DFT results

When AgRh$_{2}$Sn$_{2}$ in P4/mbm, tetragonal is calculated with r²SCAN, the cell volume per atom is 17.6 Å³ per atom.
When F$_{6}$GaIn in R$\bar{3}$, rhombohedral is calculated with PET-MAD-S 1.6 (machine-learned potential), the cell volume per atom is 12.9 Å³ per atom.
We ran GGA-PBEsol on Ag$_{2}$GaIn$_{2}$Sn$_{3}$ in C222, orthorhombic and found that its cell volume per atom is 22.5 Å³ per atom.
We ran mBEEF on SrCaMg4O6 in C2/m and found that its cell volume per atom is 11.9 Å³ per atom.
When Al$_{5}$As$_{6}$Ga$_{3}$Sb$_{2}$ in Cm, monoclinic is calculated with HSE, the cell volume per atom is 24.4 Å³ per atom.
When CsRbHg3Sn2S8 in P1 is calculated with HSE (remark: doubtful: it relaxed to a cell whose proportions differ from the given one's by over 8%), the cell volume per atom is 32.2 Å³ per atom.
When Co4AgAl5 in P4/mmm is calculated with GGA-PBEsol, the cell volume per atom is 12.2 Å³ per atom.
When Ba3MgGe2 in Ibam is calculated with SevenNet-0+D3(BJ) (machine-learned potential), the cell volume per atom is 34.4 Å³ per atom.
We ran GGA-PBEsol on Al$_{3}$As$_{2}$BP$_{2}$ in Cm, monoclinic and found that its cell volume per atom is 19.3 Å³ per atom.
We ran GGA-PBEsol on BrHK$_{2}$S in P2$_{1}$/m, monoclinic and found that its cell volume per atom is 27.5 Å³ per atom.
We ran rev-vdW-DF2 on Te$_{3}$V in P2$_{1}$/m, monoclinic and found that its cell volume per atom is 26.2 Å³ per atom.
When Br$_{3}$ClCs$_{4}$I$_{4}$Sn$_{2}$ in C2/m, monoclinic is calculated with LDA, the cell volume per atom is 41.2 Å³ per atom.